Computed values

D022 niobium trialuminide, structure optimized with r2SCAN | PBEsol + Boltzmann transport with a constant mean free path (remark: not checked against measurements) | [ρ(B) − ρ(0)]/ρ(0) (orbital, B ⊥ J, mean of three axes, Bλ = 100 T nm): 2.2 % | [ρ(B) − ρ(0)]/ρ(0) (orbital, B ⊥ J, mean of three axes, Bλ = 1000 T nm): 71 % | longitudinal Lorentz-force magnetoresistance Δρ/ρ0 (three-axis mean, B × mean free path = 100 T nm): 0.40 % | longitudinal Lorentz-force magnetoresistance Δρ/ρ0 (three-axis mean, B × mean free path = 1000 T nm): 5.8 %
LaRh (Cmcm), r2SCAN structure, axes a < c < b | HSE06 + Boltzmann transport with a constant mean free path (remark: not checked against measurements) | [ρ(B) − ρ(0)]/ρ(0) (orbital, B ⊥ J, mean of three axes, Bλ = 100 T nm): 2.2 % | [ρ(B) − ρ(0)]/ρ(0) (orbital, B ⊥ J, mean of three axes, Bλ = 1000 T nm): 72 % | longitudinal Lorentz-force magnetoresistance Δρ/ρ0 (three-axis mean, B × mean free path = 100 T nm): 1.0 % | longitudinal Lorentz-force magnetoresistance Δρ/ρ0 (three-axis mean, B × mean free path = 1000 T nm): 27 %
Ca3Ir4Si4 (I-43m), structure optimized with r2SCAN | PBEsol + Boltzmann transport with a constant mean free path (remark: not checked against measurements) | [ρ(B) − ρ(0)]/ρ(0) (orbital, B ⊥ J, mean of three axes, Bλ = 100 T nm): 2.4 % | [ρ(B) − ρ(0)]/ρ(0) (orbital, B ⊥ J, mean of three axes, Bλ = 1000 T nm): 64 % | longitudinal Lorentz-force magnetoresistance Δρ/ρ0 (three-axis mean, B × mean free path = 100 T nm): 1.5 % | longitudinal Lorentz-force magnetoresistance Δρ/ρ0 (three-axis mean, B × mean free path = 1000 T nm): 32 %
Ca2Ge2Ni3 (Pmma), relaxed using the r2SCAN functional, b the shortest axis and a the longest | LAK + Boltzmann transport with a constant mean free path (remark: not checked against measurements) | [ρ(B) − ρ(0)]/ρ(0) (orbital, B ⊥ J, mean of three axes, Bλ = 100 T nm): 2.3 % | [ρ(B) − ρ(0)]/ρ(0) (orbital, B ⊥ J, mean of three axes, Bλ = 1000 T nm): 54 % | longitudinal Lorentz-force magnetoresistance Δρ/ρ0 (three-axis mean, B × mean free path = 100 T nm): 1.1 % | longitudinal Lorentz-force magnetoresistance Δρ/ρ0 (three-axis mean, B × mean free path = 1000 T nm): 16 %
HgPPd5 (P4/mmm), structure optimized with r2SCAN | HSE06 + Boltzmann transport with a constant mean free path (remark: not checked against measurements) | [ρ(B) − ρ(0)]/ρ(0) (orbital, B ⊥ J, mean of three axes, Bλ = 100 T nm): 1.5 % | [ρ(B) − ρ(0)]/ρ(0) (orbital, B ⊥ J, mean of three axes, Bλ = 1000 T nm): 43 % | longitudinal Lorentz-force magnetoresistance Δρ/ρ0 (three-axis mean, B × mean free path = 100 T nm): 0.70 % | longitudinal Lorentz-force magnetoresistance Δρ/ρ0 (three-axis mean, B × mean free path = 1000 T nm): 16 %
fcc cesium, structure optimized with r2SCAN | HSE06 + Boltzmann transport with a constant mean free path (remark: not checked against measurements) | [ρ(B) − ρ(0)]/ρ(0) (orbital, B ⊥ J, mean of three axes, Bλ = 100 T nm): 0.039 % | [ρ(B) − ρ(0)]/ρ(0) (orbital, B ⊥ J, mean of three axes, Bλ = 1000 T nm): 1.1 % | longitudinal Lorentz-force magnetoresistance Δρ/ρ0 (three-axis mean, B × mean free path = 100 T nm): 0.050 % | longitudinal Lorentz-force magnetoresistance Δρ/ρ0 (three-axis mean, B × mean free path = 1000 T nm): 1.3 %
C15b AuBe5, structure optimized with r2SCAN | LAK + Boltzmann transport with a constant mean free path (remark: not checked against measurements) | [ρ(B) − ρ(0)]/ρ(0) (orbital, B ⊥ J, mean of three axes, Bλ = 100 T nm): 0.30 % | [ρ(B) − ρ(0)]/ρ(0) (orbital, B ⊥ J, mean of three axes, Bλ = 1000 T nm): 17 % | longitudinal Lorentz-force magnetoresistance Δρ/ρ0 (three-axis mean, B × mean free path = 100 T nm): 0.27 % | longitudinal Lorentz-force magnetoresistance Δρ/ρ0 (three-axis mean, B × mean free path = 1000 T nm): 8.6 %
GeIrTi (Pnma), r2SCAN cell and atomic positions, with c > a > b | LAK + Boltzmann transport with a constant mean free path (remark: not checked against measurements) | [ρ(B) − ρ(0)]/ρ(0) (orbital, B ⊥ J, mean of three axes, Bλ = 100 T nm): 0.96 % | [ρ(B) − ρ(0)]/ρ(0) (orbital, B ⊥ J, mean of three axes, Bλ = 1000 T nm): 35 % | longitudinal Lorentz-force magnetoresistance Δρ/ρ0 (three-axis mean, B × mean free path = 100 T nm): 0.67 % | longitudinal Lorentz-force magnetoresistance Δρ/ρ0 (three-axis mean, B × mean free path = 1000 T nm): 19 %
Pb3Sr2 (P4/mbm), structure optimized with r2SCAN | r2SCAN + Boltzmann transport with a constant mean free path (remark: not checked against measurements) | [ρ(B) − ρ(0)]/ρ(0) (orbital, B ⊥ J, mean of three axes, Bλ = 100 T nm): 2.5 % | [ρ(B) − ρ(0)]/ρ(0) (orbital, B ⊥ J, mean of three axes, Bλ = 1000 T nm): 43 % | longitudinal Lorentz-force magnetoresistance Δρ/ρ0 (three-axis mean, B × mean free path = 100 T nm): 1.1 % | longitudinal Lorentz-force magnetoresistance Δρ/ρ0 (three-axis mean, B × mean free path = 1000 T nm): 16 %
Chevrel-phase AgMo6Se8, structure optimized with r2SCAN | PBEsol + Boltzmann transport with a constant mean free path (remark: not checked against measurements) | [ρ(B) − ρ(0)]/ρ(0) (orbital, B ⊥ J, mean of three axes, Bλ = 100 T nm): 1.6 % | [ρ(B) − ρ(0)]/ρ(0) (orbital, B ⊥ J, mean of three axes, Bλ = 1000 T nm): 46 % | longitudinal Lorentz-force magnetoresistance Δρ/ρ0 (three-axis mean, B × mean free path = 100 T nm): 1.1 % | longitudinal Lorentz-force magnetoresistance Δρ/ρ0 (three-axis mean, B × mean free path = 1000 T nm): 26 %
AlCuY (P-62m), structure optimized with r2SCAN | LAK + Boltzmann transport with a constant mean free path (remark: not checked against measurements) | [ρ(B) − ρ(0)]/ρ(0) (orbital, B ⊥ J, mean of three axes, Bλ = 100 T nm): 2.5 % | [ρ(B) − ρ(0)]/ρ(0) (orbital, B ⊥ J, mean of three axes, Bλ = 1000 T nm): 50 % | longitudinal Lorentz-force magnetoresistance Δρ/ρ0 (three-axis mean, B × mean free path = 100 T nm): 1.1 % | longitudinal Lorentz-force magnetoresistance Δρ/ρ0 (three-axis mean, B × mean free path = 1000 T nm): 19 %
Co2Ga7Mg3 (C2/c), DFT-r2SCAN optimised structure, a0 < c0 < b0 | LAK + Boltzmann transport with a constant mean free path (remark: not checked against measurements) | [ρ(B) − ρ(0)]/ρ(0) (orbital, B ⊥ J, mean of three axes, Bλ = 100 T nm): 5.2 % | [ρ(B) − ρ(0)]/ρ(0) (orbital, B ⊥ J, mean of three axes, Bλ = 1000 T nm): 100 % | longitudinal Lorentz-force magnetoresistance Δρ/ρ0 (three-axis mean, B × mean free path = 100 T nm): 2.8 % | longitudinal Lorentz-force magnetoresistance Δρ/ρ0 (three-axis mean, B × mean free path = 1000 T nm): 43 %